Calculated properties

crystal & space group & system & functional & remark & result & measured \\
\hline
GaAgMgSe₃ & Cm & - & PET-MAD-S 1.6 (machine-learned potential) & - & lowest optical phonon at the zone centre (negative if imaginary) 39.60 cm⁻¹; mean lattice thermal conductivity at 300 K 2.214 W/(m K); mean lattice thermal conductivity at 300 K with a single isotope of each element 2.237 W/(m K) & - \\
W2GaC & P63/mmc & at 1.5 GPa & r2SCAN & - & lowest optical phonon at the zone centre (negative if imaginary) 60.72 cm⁻¹ & - \\
ZnCdMg₂Te₄ & Pmm2 & under +3.38% shear between [010] and [100] & PBEsol & - & lowest optical phonon at the zone centre (negative if imaginary) 33.89 cm⁻¹; mean electronic relative permittivity 7.101; long-wavelength refractive index (mean over directions) 2.665 & - \\
Al₃AgZr₂ & R3̄m & - & EAM (force field) & - & lowest optical phonon at the zone centre (negative if imaginary) 82.18 cm⁻¹ & - \\
Co₂TaMg & P4/mmm & - & PBEsol & - & lowest optical phonon at the zone centre (negative if imaginary) 145.7 cm⁻¹ & - \\
CuAgBa₂S₄ & P4/mmm & - & PET-OMAD-S (machine-learned potential) & - & lowest optical phonon at the zone centre (negative if imaginary) 45.91 cm⁻¹ & - \\
B₅N₄Sb & Imm2 & same cell size and shape as B₅N₄As & PBEsol & - & lowest optical phonon at the zone centre (negative if imaginary) 170.1 cm⁻¹ & - \\
CdHgMg4S6 & P3m1 & - & r2SCAN & - & lowest optical phonon at the zone centre (negative if imaginary) 25.14 cm⁻¹ & - \\
wurtzite BAs & P6₃mc & at 8 GPa & r2SCAN & - & lowest optical phonon at the zone centre (negative if imaginary) 137.4 cm⁻¹; mean lattice thermal conductivity at 300 K 1162 W/(m K); lattice thermal conductivity across the c axis at 300 K 1244 W/(m K); lattice thermal conductivity along the c axis at 300 K 1000 W/(m K); mean lattice thermal conductivity at 300 K with a single isotope of each element 1342 W/(m K) & BAs (zincblende, F-43m): thermal conductivity 1000 W/(m K) (single crystal, grown by chemical vapor transport), thermal conductivity 1000 W/(m K) (single crystal, grown by CVT with NH4I); BAs (zincblende, F-43m) at ambient pressure: thermal conductivity 1260 W/(m K) (single crystal, 298 K, isotopically pure 10B, highest of many spots, time-domain thermoreflectance) \\
B2 AlRh & - & -2% axial strain in the [110] direction & PET-OMat-S (machine-learned potential) & - & lowest optical phonon at the zone centre (negative if imaginary) 260.2 cm⁻¹ & - \\
PdZr & P4/nmm & same cell size and shape as TaPd & HSE06 & - & lowest optical phonon at the zone centre (negative if imaginary) 143.4 cm⁻¹ & - \\
TaScO₄ & I4̄m2 & -2.25% uniaxial deformation along [001], cell otherwise fixed & PET-OMAD-S (machine-learned potential) & - & lowest optical phonon at the zone centre (negative if imaginary) 111.5 cm⁻¹ & - \\
Sn₂AgMgSr & I4̄m2 & +3% uniaxial deformation along [001], cell otherwise fixed & HSE06 & - & lowest optical phonon at the zone centre (negative if imaginary) 46.50 cm⁻¹ & - \\
Ag₂MgGeO₄ & I4̄ & - & r2SCAN & - & lowest optical phonon at the zone centre (negative if imaginary) 44.65 cm⁻¹ & - \\
HfSnO₃ & R3m & (0001) plane strained biaxially by -4.5%, remaining dimensions unchanged & PBEsol & - & lowest optical phonon at the zone centre (negative if imaginary) 128.1 cm⁻¹; mean electronic relative permittivity 6.224; long-wavelength refractive index (mean over directions) 2.495; birefringence (extraordinary less ordinary index) -0.074 & - \\
α-cristobalite SiO₂ & P4₁2₁2 & ε_biax = -1% in the (110) plane & PBEsol & - & lowest optical phonon at the zone centre (negative if imaginary) 40.29 cm⁻¹ & - \\
ordered Sc₀.₆₂₅In₀.₃₇₅N & R3̄m & - & PBEsol & - & lowest optical phonon at the zone centre (negative if imaginary) 61.02 cm⁻¹; mean electronic relative permittivity 9.409; mean lattice thermal conductivity at 300 K 10.28 W/(m K); lattice thermal conductivity along the c axis at 300 K 8.165 W/(m K); mean lattice thermal conductivity at 300 K with a single isotope of each element 10.29 W/(m K); long-wavelength refractive index (mean over directions) 3.067 & - \\
BaCaAs2 & P-6m2 & +2% uniaxial strain along [1-100] & PET-OMat-S+D3(BJ) (machine-learned potential) & - & lowest optical phonon at the zone centre (negative if imaginary) 80.85 cm⁻¹ & - \\
AlGa₂Mn₃ & Cmmm & under +4.5% shear between [010] and [001] & PET-OMat-S (machine-learned potential) & - & lowest optical phonon at the zone centre (negative if imaginary) 147.2 cm⁻¹ & - \\
Al₄Ir₆VTa & I4/mmm & +2.4% axial strain in the [001] direction & HSE06 & - & lowest optical phonon at the zone centre (negative if imaginary) 83.00 cm⁻¹ & - \\
WCu4 & I4/m & - & MACE-MPA-0 (machine-learned potential) & doubtful: it relaxed to a cell whose proportions differ from the given one's by over 8% & lowest optical phonon at the zone centre (negative if imaginary) 124.5 cm⁻¹ & - \\
TiLi₂K₂Se₄ & C222 & - & r2SCAN+D3(BJ)-ATM & - & lowest optical phonon at the zone centre (negative if imaginary) 36.73 cm⁻¹; mean electronic relative permittivity 4.117; long-wavelength refractive index (mean over directions) 2.029 & - \\
V₂Ta₂GeSi & P4mm & - & PET-MAD-S 1.6 (machine-learned potential) & - & lowest optical phonon at the zone centre (negative if imaginary) 100.5 cm⁻¹ & - \\
Pb₃Mg₂S₅ & R3̄m & -1% axial strain in the [11̄00] direction & PBEsol & - & lowest optical phonon at the zone centre (negative if imaginary) 39.23 cm⁻¹ & - \\